crystal & space group & system & theory & remark & formation energy [eV] \\
\hline
rhombohedral C$_{5}$MoTi$_{2}$V$_{2}$ & R3m & v$_\text{C}$ (q = 0) (site 2 of 5), 40-atom cell, μ$_{i}$ = μ$_{i}$(pure element) & r²SCAN+SOC & doubtful: it includes the strain energy of another functional's geometry & 0.13 \\
cubic AgO$_{8}$Pd$_{6}$Y & Pm$\bar{3}$ & O$_\text{i}$ (q = 0), 32-atom cell, μ$_{i}$ = μ$_{i}$(pure element) & r²SCAN+rVV10 & - & 2.52 \\
monoclinic tungsten diarsenide & C2/m & Au$_\text{i}$ (q = 0), tungsten-rich, 36 atoms/cell & optB86b-vdW & doubtful: it includes the strain energy of another functional's geometry & 4.86 \\
MgHfPtZn & F-43m & neutral N interstitial, 32-atom cell, from the pure elements & GGA-PBEsol & - & -0.63 \\
Sr2OPo & P4/nmm & neutral O vacancy, 32-atom cell, from the pure elements & LAK & doubtful: it includes the strain energy of another functional's geometry & 6.54 \\
monoclinic AlLu$_{2}$NbO$_{7}$ & Cm & V$_\text{O}$ (q = 0) (site 3 of 5), 33-atom cell, μ$_{i}$ = μ$_{i}$(pure element) & r²SCAN+D3(BJ) & - & 6.45 \\
TiCuAl & P-6m2 & neutral Al-on-Cu antisite, 36-atom cell, from the pure elements & r2SCAN meta-GGA & - & -0.47 \\
tetragonal Pt$_{4}$Sc$_{2}$Si$_{3}$Zn & P$\bar{4}$m2 & Pt$_\text{i}$ (q = 0), 30-atom cell, μ$_{i}$ = μ$_{i}$(pure element) & r²SCAN+SOC & doubtful: it includes the strain energy of another functional's geometry & 0.36 \\
trigonal AgAl$_{6}$CuNi$_{2}$ & P3m1 & V$_\text{Al}$ (q = 0) (next to 1 Ag, 6 Al and 4 Ni), 40-atom cell, μ$_{i}$ = μ$_{i}$(pure element) & GGA-PBEsol & - & 2.11 \\
In2GaSb3 & P3m1 & neutral In vacancy (site 3 of 4), 36-atom cell, from the pure elements & r2SCAN meta-GGA & doubtful & 2.54 \\
Cs2RbInI4 & P2/m & neutral Cs-on-Rb antisite, 32-atom cell, from the pure elements & GGA-PBEsol & - & -0.06 \\
hexagonal Al$_{3}$NP$_{2}$ & P6$_{3}$mc & Al$_\text{P}$ (q = 0) (site 1 of 2), 48-atom cell, μ$_{i}$ = μ$_{i}$(pure element) & AM05 & doubtful: it includes the strain energy of another functional's geometry & 3.69 \\
hexagonal Al$_{6}$Ba$_{5}$ & P$\bar{6}$m2 & V$_\text{Ba}$ (q = 0) (16-fold site), aluminum-rich, 33 atoms/cell & r2SCAN meta-GGA & - & 0.93 \\
trigonal Pt$_{5}$Se$_{8}$Te$_{2}$ & P$\bar{3}$m1 & Se$_\text{Pt}$ (q = 0) (site 1 of 3), 45-atom cell, μ$_{i}$ = μ$_{i}$(pure element) & PET-OMAD-S (machine-learned potential) & doubtful: it includes the strain energy of another functional's geometry & 1.46 \\
triclinic As$_{3}$Ga$_{4}$In$_{4}$Sb$_{5}$ & P1 & Sb$_\text{Ga}$ (q = 0) (site 4 of 4), 32-atom cell, μ$_{i}$ = μ$_{i}$(pure element) & r²SCAN+rVV10 & doubtful & 1.75 \\
Sn4As3S & Cmmm & neutral B interstitial, 32-atom cell, from the pure elements & AM05 & doubtful: it includes the strain energy of another functional's geometry & 1.48 \\
tetragonal C$_{4}$Ta$_{3}$Zr & I4/mmm & V$_\text{Ta}$ (q = 0) (site 1 of 2), 40-atom cell, μ$_{i}$ = μ$_{i}$(pure element) & r2SCAN meta-GGA & doubtful & 4.68 \\
tetragonal CuMg$_{5}$Zn$_{4}$ & P4/mmm & V$_\text{Zn}$ (q = 0) (8-fold site), 40-atom cell, μ$_{i}$ = μ$_{i}$(pure element) & r2SCAN meta-GGA & - & 0.40 \\
cubic HfMoNiTi & F$\bar{4}$3m & Ni$_\text{Ti}$ (q = 0), 32-atom cell, μ$_{i}$ = μ$_{i}$(pure element) & r2SCAN meta-GGA & - & 1.65 \\
orthorhombic Al$_{5}$GaN$_{6}$ & Amm2 & V$_\text{N}$ (q = 0) (site 5 of 6), 48-atom cell, μ$_{i}$ = μ$_{i}$(pure element) & r2SCAN meta-GGA & - & 5.92 \\
PdSe$_{6}$WZr & - & W$_\text{Se}$ (q = 0) (site 6 of 6) in a sheet, 27-atom cell, μ$_{i}$ = μ$_{i}$(pure element) & r2SCAN meta-GGA & - & 3.91 \\
rhombohedral B$_{2}$CNp & R$\bar{3}$m & C$_\text{B}$ (q = 0), 24-atom cell, μ$_{i}$ = μ$_{i}$(pure element) & PET-OMat-S (machine-learned potential) & - & 0.86 \\
rhombohedral Al$_{3}$Cu$_{3}$Pt & R3m & Pt$_\text{Al}$ (q = 0) (next to 6 Al and 6 Cu), 28-atom cell, μ$_{i}$ = μ$_{i}$(pure element) & GGA-PBEsol & doubtful & -1.05 \\
SnGe3Te4 & Pm & neutral Te-on-Ge antisite (site 2 of 3), 32-atom cell, from the pure elements & rVV10 & - & 1.09 \\